Calculated properties

formula & case & method & remark & result \\
\hline
amorphous In-Zn-O with In:Zn = 1:2 & O atom (bonded to 2 In and 2 Zn; 3.61 Å from the defect) at an O vacancy (charge 0; the missing O was bonded to 2 In and 2 Zn; nearest metals Zn at 1.7 Å, In at 2.1 Å, In at 2.1 Å, Zn at 2.7 Å and Zn at 3.3 Å) & LAK on r²SCAN geometries & such values missed their lab check; a learned potential made the glass; it may ionize in a larger cell & ¹⁷O quadrupole coupling C_Q (eQV_zz/h) 2.24 MHz \\
amorphous oxide with a metal composition of In:Ga:Zn = 1:3:2 & O atom (bonded to 1 In, 1 Ga and 1 Zn; 3.42 Å from the defect) at an O vacancy holding one H (charge -1; as H on metal; the missing O was bonded to 2 Ga and 1 Zn; nearest metals Ga at 1.5 Å, Ga at 1.7 Å, Zn at 2.3 Å, Ga at 3.2 Å and Ga at 3.3 Å) & HSE06 on r²SCAN geometries & such values missed their lab check; a learned potential made the glass; metals trap two of the electrons, and in HSE06 such forms are almost never as stable as charge +1; the sign means little, as η is near 1 & ¹⁷O quadrupole coupling C_Q (eQV_zz/h) 5.03 MHz \\
amorphous oxide with a metal composition of In:Ga:Zn = 5:1:6 & O atom (bonded to 3 In; 2.85 Å from the defect) at an O vacancy holding one H (charge +1; as H on metal; the missing O was bonded to 3 In and 1 Ga; nearest metals Ga at 1.7 Å, In at 2.4 Å, In at 2.4 Å, In at 2.8 Å and Zn at 3.5 Å) & LAK on r²SCAN geometries & such values missed their lab check; a learned potential made the glass & ¹⁷O quadrupole coupling C_Q (eQV_zz/h) 4.72 MHz \\
amorphous In-Ga-O with In:Ga = 2:1 & O atom (bonded to 2 In and 2 Ga; to 2 In and 1 Ga without the defect; 3.94 Å from the defect) at an O vacancy holding one H (charge -1; as H on metal; the missing O was bonded to 2 In and 1 Ga; nearest metals Ga at 1.8 Å, In at 2.0 Å, In at 2.4 Å, In at 3.4 Å and In at 3.5 Å) & r2SCAN & such values missed their lab check; a learned potential made the glass; it may ionize in a larger cell; metals trap two of the electrons, and in HSE06 such forms are almost never as stable as charge +1; includes a lasting rearrangement of the glass & ¹⁷O quadrupole coupling C_Q (eQV_zz/h) -1.84 MHz; quadrupolar asymmetry parameter η$_{Q}$ 0.60 \\
amorphous In-Ga-O with In:Ga = 1:5 & O atom (bonded to 1 In and 2 Ga; 2.85 Å from the defect) (the higher in coupling of 2 such) at an O vacancy holding two H (charge +2; as one H on metal and a hydroxyl; the missing O was bonded to 3 Ga; nearest metals Ga at 1.9 Å, Ga at 1.9 Å, Ga at 3.1 Å, Ga at 3.8 Å and Ga at 3.9 Å) & HSE06 on r²SCAN geometries & such values missed their lab check; a learned potential made the glass & ¹⁷O quadrupole coupling C_Q (eQV_zz/h) 7.17 MHz \\
amorphous In-Ga-Zn oxide (In:Ga:Zn = 1:1:2) & O atom (bonded to 1 In, 1 Ga and 1 Zn; 3.56 Å from the defect) at two interstitial H from a split H2 (charge 0; as one H on metal and a hydroxyl; the metals nearest to either H are Zn at 1.6 Å, Zn at 2.5 Å, In at 2.6 Å, In at 2.6 Å and In at 2.8 Å) & LAK on r²SCAN geometries & such values missed their lab check; a learned potential made the glass & ¹⁷O quadrupole coupling C_Q (eQV_zz/h) 4.74 MHz \\
amorphous In-Ga-O with In:Ga = 3:1 & O atom (bonded to 3 In and 1 Ga; 3.99 Å from the defect) at an O vacancy (charge +2; the missing O was bonded to 3 In and 1 Ga; nearest metals In at 2.0 Å, In at 2.0 Å, Ga at 2.2 Å, In at 2.6 Å and Ga at 3.7 Å) & r2SCAN & such values missed their lab check; a learned potential made the glass & ¹⁷O quadrupole coupling C_Q (eQV_zz/h) -2.46 MHz; quadrupolar asymmetry parameter η$_{Q}$ 0.44 \\
amorphous oxide with a metal composition of In:Ga:Zn = 10:1:1 & O atom (bonded to 3 In; 3.52 Å from the defect) at an O vacancy (charge 0; the missing O was bonded to 3 In and 1 Ga; nearest metals Ga at 1.7 Å, In at 1.9 Å, In at 2.4 Å, In at 2.9 Å and In at 3.5 Å) & r2SCAN & such values missed their lab check; a learned potential made the glass & ¹⁷O quadrupole coupling C_Q (eQV_zz/h) 5.25 MHz; quadrupolar asymmetry parameter η$_{Q}$ 0.17 \\
amorphous In-Ga oxide (In:Ga = 1:2) & O atom (bonded to 2 In and 2 Ga at 1.94 to 2.36 Å), defect-free, quenched sample 7 & r²SCAN with semicore states & such values missed their lab check; a learned potential made the glass; the sign means little, as η is near 1 & ¹⁷O quadrupole coupling C_Q (eQV_zz/h) -2.32 MHz \\
amorphous Ga-Zn-O with Ga:Zn = 2:1 & O atom (bonded to 1 Ga and 2 Zn; 3.60 Å from the defect) at an O vacancy (charge +2; the missing O was bonded to 2 Ga and 1 Zn; nearest metals Zn at 2.2 Å, Ga at 2.9 Å, Ga at 3.4 Å, Ga at 3.4 Å and Zn at 3.4 Å) & r2SCAN & such values missed their lab check; a learned potential made the glass; includes a lasting rearrangement of the glass; the sign means little, as η is near 1 & ¹⁷O quadrupole coupling C_Q (eQV_zz/h) 4.83 MHz; quadrupolar asymmetry parameter η$_{Q}$ 0.91 \\
amorphous In-Ga-Zn oxide (In:Ga:Zn = 2:1:2) & O atom (bonded to 2 In and 1 Zn at 1.92 to 2.10 Å), defect-free, quenched sample 5 & LAK on r²SCAN geometries & such values missed their lab check; a learned potential made the glass & ¹⁷O quadrupole coupling C_Q (eQV_zz/h) 4.85 MHz \\
amorphous Ga-Zn-O with Ga:Zn = 1:2 & O atom (bonded to 2 Ga and 1 Zn; 2.52 Å from the defect) at an O vacancy (charge +2; the missing O was bonded to 1 Ga and 2 Zn; nearest metals Zn at 2.1 Å, Zn at 2.1 Å, Ga at 2.5 Å, Zn at 2.9 Å and Zn at 3.3 Å) & HSE06 on r²SCAN geometries & such values missed their lab check; a learned potential made the glass; includes a lasting rearrangement of the glass & ¹⁷O quadrupole coupling C_Q (eQV_zz/h) 6.04 MHz \\